DFT results

H2S adsorbed on graphite(0001), adsorbed as the whole molecule, 0.77 per square nanometre by rev-vdW-DF2//r2SCAN+rVV10 (remark: not checked against measurements) → adsorption energy (negative if bound) -0.18 eV
stack of MoSe2, WSe2 and WSe2 (bottom to top) in AbA BcB CaC stacking, stacking notation starts at the bottom, capitals mark anions, common in-plane lattice imposed on the layers by r2SCAN+rVV10 (remark: not checked against measurements) → out-of-plane distance between the interfacial atomic planes of layers 1 and 2 from the bottom 3.272 Å, out-of-plane distance between the interfacial atomic planes of layers 2 and 3 from the bottom 3.282 Å
the gas-phase dissociative ionization e⁻ + GaI3 → GaI2 + I⁺ + 2 e⁻ by PBE0-D3(BJ)//ωB97X-D3(BJ) (remark: not checked against measurements) → thermochemical onset at 0 K 13.13 eV
diamond cubic Si (Fd-3m), Se on Si's site, charge +1, spin 1/2, about Td symmetry, nucleus: Si with 4 Si at 2.36 Å, 5.83 Å from the atom with the most spin, mean of 12 alike by DD-PBE0 on HSE06 geometries (remark: the isotropic part lacks core polarization) → Si-29 contact hyperfine constant -13.0 MHz, silicon-29 dipolar hyperfine coupling constant (A∥ − A_iso)/2 -0.40 MHz
gas-phase dissociative electron attachment e⁻ + SiMe3(iBu) → SiMe2(iBu) + CH3⁻ by PBE0-D3(BJ)//ωB97X-D3(BJ) (remark: not checked against measurements) → thermochemical onset at 0 K 3.82 eV
process SiF₂(SH)(g) + e⁻ → SiF(SH)(g) + F⁺(g) + 2e⁻ by B2GP-PLYP-D3(BJ)//ωB97X-D3(BJ) (remark: not checked against measurements) → thermochemical onset at 0 K 22.00 eV
gas-phase reaction Ru(C2H5)Cp(CO) + Si(OOH)(OSiH3)3 → RuH(OOSi(OSiH3)3)(C2H5)Cp(CO), second reactant: a molecular model of a hydroperoxide; surface modeled: silica by transition-state theory with Eckart tunneling on ωB97M-V//ωB97X-D3(BJ) (remark: not checked against measurements) → common logarithm of the high-pressure limiting rate coefficient in cm³ molecule⁻¹ s⁻¹ at 100 °C -24.7, common logarithm of the high-pressure limiting rate coefficient in cm³ molecule⁻¹ s⁻¹ at 200 °C -23.2, common logarithm of the high-pressure limiting rate coefficient in cm³ molecule⁻¹ s⁻¹ at 300 °C -22.1, common logarithm of the high-pressure limiting rate coefficient in cm³ molecule⁻¹ s⁻¹ at 400 °C -21.4
(109)[010] symmetric tilt grain boundary in C11b WSi₂ by PBEsol + Landauer transport (remark: the same calculation in r2SCAN missed its lab check on pure metals' clean boundaries; sensitive to the cell, as the crystal has few channels) → areal resistance 6.33 fΩ m², mean electron reflection probability 50.5 %, areal Landauer conductance 0.07985 ×10¹⁵ S/m²
iridium zinc boride Ir₂ZnB₂ (I4/mmm, No. 139), r2SCAN lattice parameters and atomic positions by LAK + Boltzmann transport with a constant mean free path (remark: not checked against measurements) → orbital magnetoresistance with the field perpendicular to the current (three-axis average, field × mean free path = 100 T nm) 3.5 %, orbital magnetoresistance with the field perpendicular to the current (three-axis average, field × mean free path = 1000 T nm) 100 %, longitudinal orbital MR (three-axis average, field × mean free path = 100 T nm) 1.6 %, longitudinal orbital MR (three-axis average, field × mean free path = 1000 T nm) 18 %
amorphous TiO2 with 4.1 OH per nm², reaction MoO2Cl2 → MoO2Cl* + Cl*, 1.46 nm² cell, gas at 10 Pa by transition-state theory on optB88-vdW//r2SCAN+rVV10 (remark: r2SCAN+rVV10 missed its lab check on sticking probabilities; one patch of a glass that a learned potential made; with estimated vibrations) → log10(k/s⁻¹) from the adsorbed state at 250 °C 10.0
antipolar orthorhombic (Pbca) HfO2 with Zr on 75% of the cation sites, with the dopants filling adjacent cation planes in turn, normal to the polar phase's a axis, relaxed lattice, Zr₂₄Hf₈O₆₄ simulation cell by r2SCAN+rVV10 → cell volume normalised by the number of cation sites 33.45 Å³
the gas-phase dissociative electron attachment e⁻ + CuCl → Cu + Cl⁻ by ωB97M-V//ωB97X-D3(BJ) (remark: not checked against measurements) → thermochemical onset at 0 K 0.21 eV
dissociation of adsorbed CH₃C(CH)CH into adsorbed CH₃C(C)CH and H on the Al/Sc-terminated Al₃Sc(111) surface by rev-vdW-DF2 (remark: this method missed its lab check) → ETS − EIS, with the adsorbed reactant as initial state 1.45 eV
beta-Si3N4 (P63/m), Si on N's site next to interstitial H, in its lowest form at each charge by HSE06 hybrid DFT (remark: the pair may not be bound; its two charges lie on unlike sites or axes; not checked against measurements) → ε(2+/0) − Ev 1.77 eV, pressure derivative of the (+2/0) level position above the valence-band maximum -9 meV/GPa, pressure coefficient of EC − ε(+2/0) 23 meV/GPa
B-Ta2O5 (C2/c), Pt on Ta's site by HSE06 hybrid DFT → zero-phonon line for electron capture in charge state 0 3.32 eV, relaxation energy E_rel (electron capture, initial charge 0) 1.34 eV, mean phonon energy of the q → q − 1 electron-capture transition with q = 0 57 meV, S (Huang–Rhys, lower bound) for e⁻ capture at q = 0 23.6, classical barrier for nonradiative electron capture in the 0 charge state 0.73 eV, luminescence band maximum for radiative capture of an electron by the defect with charge 0 1.98 eV
elementary step SiBr₂N(CH₃)₂* → SiBrN(CH₃)₂* + Br* on the Si-terminated (210) surface of TiSi (cell with b < c < a) by RPBE//rev-vdW-DF2 → ETS − EIS, with the adsorbed reactant as initial state 0.00 eV